Simulation summary

the reaction Ni(CH3CH(CH2)CH3)Cl* → NiCl* + CH3CH(CH2)CH3* on Al/Ni-terminated NiAl(110) by harmonic transition-state theory on RPBE//rev-vdW-DF2 => log10 of the forward rate constant in s⁻¹ at 200 °C 3.5, log10 of the forward rate constant in s⁻¹ at 300 °C 5.1, log10 of the forward rate constant in s⁻¹ at 400 °C 6.3, base-10 logarithm of the per-site reverse rate constant in s⁻¹ at 300 °C and unit coverages 9.3
dissociation of adsorbed CH<sub>3</sub>CH<sub>2</sub>I into adsorbed C<sub>2</sub>H<sub>5</sub> and I on Ru(0001) by harmonic transition-state theory on r2SCAN+rVV10//rev-vdW-DF2 (remark: the same calculation in rev-vdW-DF2 missed its lab check on barriers; further bonds break past the saddle) => log10 of the forward rate constant in s⁻¹ at 200 °C 12.3, log10 of the forward rate constant in s⁻¹ at 300 °C 12.5, log10 of the forward rate constant in s⁻¹ at 400 °C 12.6, base-10 logarithm of the per-site reverse rate constant in s⁻¹ at 300 °C and unit coverages -3.4, log10 of the reactive sticking probability at 300 °C 0.0